First-principles data

crystal  system  theory  remark  IR intensity per cell summed over both in-plane directions [km/mol]
Si(001)-(2×1):H surface (termination intact outside the sites involved)  band of the symmetric Si-H stretch of SiH3 bonded to Ge (one mode per cell) at the reacting site after the step SiH4(g) → SiH3* + H* (at the two atoms of one dimer (bare Ge and bare Ge)), in-plane cell area of 2.4 nm²  DFT (PBEsol)  not checked against measurements; the product may have lower forms; rough, from few k-points  43